Neutral Li on the Sb site (LiSb) in Li3Sb in Pm-3m (32-atom cell) was studied in DFT (r2SCAN), where its mean outward shift of the defect site's first shell of neighbours equals 0.361 Å and its largest shift of a host atom equals 0.482 Å.